First-principles data

Formula	Theory	Remark	ΔE$_{diss}$(0 K) [eV]
gas-phase dissociation MoO2(OiPr) → MoO2 + OiPr	r2SCAN-D4//ωB97X-D3(BJ)	not checked against measurements	4.49
splitting of a free GeCl$_{2}$I$_{2}$ molecule into neutral GeCl$_{2}$I and I fragments	PBE0-D3(BJ)//ωB97X-D3(BJ)	not checked against measurements	2.42
the gas-phase dissociation IrOCl4 → IrOCl3 + Cl	r2SCAN-D4//ωB97X-D3(BJ)	not checked against measurements	1.76
splitting of a free NbOCl$_{3}$ molecule into neutral NbOCl$_{2}$ and Cl fragments	PBE0-D3(BJ)//ωB97X-D3(BJ)	not checked against measurements	4.47
gas-phase dissociation PdMe2 → PdMe + CH3	ωB97M-V//ωB97X-D3(BJ)	not checked against measurements	2.01
gas-phase CuCl(N$_{2}$) fragmentation yielding CuCl and N$_{2}$	PBE0-D3(BJ)//ωB97X-D3(BJ)	not checked against measurements	1.11
gas-phase dissociation WEtCl5 → WEtCl4 + Cl	r2SCAN-D4//ωB97X-D3(BJ)	not checked against measurements	2.20
gas-phase Sb(NH$_{2}$)$_{3}$ fragmentation yielding Sb(NH$_{2}$)$_{2}$ and NH$_{2}$	B2GP-PLYP-D3(BJ)//ωB97X-D3(BJ)	not checked against measurements	2.89
gas-phase Ru(NH$_{2}$)$_{3}$ fragmentation yielding Ru(NH$_{2}$)$_{2}$ and NH$_{2}$	PBE0-D3(BJ)//ωB97X-D3(BJ)	not checked against measurements; a ground state's spin is unsure	3.29
the gas-phase dissociation AsS2 → AsS + S	r2SCAN-D4//ωB97X-D3(BJ)	not checked against measurements	2.92
gas-phase dissociation Si(NH2)(NMe2)2 → Si(NMe2)2 + NH2	B2GP-PLYP-D3(BJ)//ωB97X-D3(BJ)	not checked against measurements	2.49
the gas-phase dissociation WSCl4 → WSCl3 + Cl	ωB97M-V//ωB97X-D3(BJ)	not checked against measurements	2.76